Computed values

r2SCAN+rVV10 run on H-terminated Si0.5Ge0.5(100)-(2×1) (one H per dimer atom), N atom (in C5H9N2, which has no bond to the surface; bonded to 3 C; one of 2 alike) of reacted 1,3-dimethylimidazol-2-ylidene (turned into C5H9N2 (with H from the slab, with no bond to the surface)), surface concentration Γ = 0.82 nm⁻² (remark: one random arrangement of the alloy; other products may be lower) finished: shortest bond length N-C = 1.38 Å, longest bond length N-C = 1.44 Å, height above the adsorbate-free surface's top heavy atom = 2.8 Å